## *Al(C₂H₅)₃ → *Al(C₂H₅)₂ + *C₂H₅ on the Al-terminated (101̄1) facet of Ni₂Al₃
harmonic transition-state theory on r2SCAN+rVV10//rev-vdW-DF2 results
remark: the same calculation in rev-vdW-DF2 missed its lab check on barriers; no saddle, as the path falls straight to the products; a reactant or product has no intact minimum
300 °C reverse rate constant per site at unit coverages, log10(k/s⁻¹): 5.4

## amorphous InZnO_x (In/Zn = 1/1), O atom (bonded to 3 In; 3.90 Å from the defect) at interstitial H (charge +1; as a hydroxyl; nearest metals Zn at 2.5 Å, Zn at 2.5 Å, In at 2.7 Å, In at 3.0 Å and In at 3.0 Å)
r2SCAN results
remark: not checked against measurements; a learned potential made the glass; without the cell's charged background, about 0.2 eV higher per unit of positive charge; with the core hole its sign may differ
initial-state chemical shift of the O 1s binding energy from its mean in the defect-free film: 0.17 eV
O 1s binding energy shift in the initial-state approximation, relative to the same atom without the defect: -0.03 eV

## transition state of the gas-phase ligand exchange Hf(N(CH3)2)4 + BCl3 → Hf(N(CH3)2)3Cl + BCl2N(CH3)2, spin multiplicity 1, reaction step 2/2
ωB97X-D3(BJ) results
imag. freq. (abs. value): 82 cm-1
Hirshfeld charge of the first reactant fragment: 0.17 e

## Si₀.₅Ge₀.₅(100)-2×1 capped with one Cl per dimer atom, etch step Cl(g) → Cl (on the site's own Si), with the surface's Ge-Si parted (the first reaction of Cl• near the Si-Si back bond of (*Ge)(*Si)SiCl2; once the site has reacted with 1 Cl2), periodic surface cell, 1.22 nm² in area
HSE06-D3(BJ)//r2SCAN+rVV10 results
remark: not checked against measurements; includes the strain of a crowded layer; one random arrangement of the alloy; without the halogen atom's spin-orbit coupling
E_ads before reaction (negative = bound): -0.28 eV
reaction energy with the separated reactants as the zero of energy: -2.34 eV

## Pt(MeCp)Me3 adsorbed on bare GaN(10-10), adsorbed as the whole molecule, 1.01 per square nanometre
RPBE-D3//r2SCAN+rVV10 results
remark: not checked against measurements; partly dissociated, with a bond stretched by over 18%; at best metastable, as a reacted form is lower in r2SCAN+rVV10
ΔE_ads (negative means binding): -1.63 eV

## rearranged form of bare monoclinic HfO2(001), then modified (added HCl: 0.9 per nm²), recoil ejection of Hf from the surface, kick along the outward normal to the Hf atom, which has 5 Hf-O and 1 Hf-Cl bonds to the surface and lies 1.97 Å below the highest atom, 1.06 nm² cell at 0 K, one trajectory after a recoil of 17.58 eV, the departing fragment being the kicked atoms with any ligands that hung on them, less any that have broken away
r2SCAN molecular dynamics results
remark: may be off, as the trajectory didn't conserve energy well
kinetic energy of the leaving fragment in the normal direction, t = 11.8 fs: 15.86 eV
kinetic energy of the leaving fragment in the normal direction, t = 25.3 fs: 13.09 eV
kinetic energy of the leaving fragment in the normal direction, t = 38.8 fs: 11.17 eV
kinetic energy of the leaving fragment in the normal direction, t = 53.8 fs: 9.93 eV
kinetic energy of the leaving fragment in the normal direction, t = 68.8 fs: 8.09 eV
kinetic energy of the leaving fragment in the normal direction, t = 88.3 fs: 4.84 eV

## Rh in place of one Al atom 2.5 Å below the Al/Sc-terminated Al3Sc(111) surface
rev-vdW-DF2 results
remark: this method missed its lab check on pure metals
reaction energy ΔE for host + Rh(s) → Rh-substituted host + Al(s): -0.72 eV
segregation energy E_seg with respect to the same type of site at a depth of 4.9 Å (negative if this site is favoured): 0.15 eV

## beta-Si3N4 (space group P63/m), C on Si's site next to a vacancy of N, on the N site with 3 Si neighbours at a mean 1.73 Å, net spin 0 μB at charge +1 and 1 μB at charge 0
DD-r2SCAN results
remark: such barriers missed their lab check, and real ones can be far lower
classical barrier for hole capture at charge state 0 (configuration-coordinate diagram): 1.30 eV
Marcus barrier for hole capture in charge state 0: 1.35 eV